Calculations on CsF2NbO2 in Amm2, orthorhombic with r²SCAN+rVV10 yield an energy of formation of -3.2 eV/atom.
With DFT (r2SCAN), we obtain for PtSnTh in Pnma, orthorhombic an energy of formation of -1.0 eV/atom.
With DFT (r2SCAN), we obtain for GaGeP in Pmn21 an energy of formation of -0.3 eV/atom.
Calculations on C4MgN4Se4Zn in P1, triclinic with DFT (r2SCAN) yield an energy of formation of 0.0 eV/atom.
With r²SCAN+rVV10, we obtain for I3PZn3 in P3_1, trigonal an energy of formation of -0.5 eV/atom.
Calculations on Ac3GaN in Pnma, orthorhombic with DFT (r2SCAN) yield an energy of formation of -0.8 eV/atom.
With DFT (r2SCAN), we obtain for CW in P6_3/mmc, hexagonal an energy of formation of -0.1 eV/atom. In the lab, CW (hexagonal, P-6m2) shows a formation enthalpy of -9.1 kcal/mol.
With r²SCAN+rVV10, we obtain for B6O13Zn4 in I-43m, cubic an energy of formation of -2.3 eV/atom.
Calculations on stibioclaudetite (SbAsO3) in P21/c with r²SCAN+rVV10 yield an energy of formation of -1.4 eV/atom.
With hybrid DFT (HSE06), we obtain for B3C4CaN in Amm2, orthorhombic an energy of formation of -0.5 eV/atom.
Calculations on Cl4Th in I4_1/amd, tetragonal with DFT (r2SCAN) yield an energy of formation of -2.5 eV/atom. Experiment gives it a formation enthalpy of -1186.2 kJ/mol, or -2.4588 eV/atom (298 K).
With DFT (r2SCAN), we obtain for Hf2N2Te in P-3m1, trigonal an energy of formation of -1.6 eV/atom.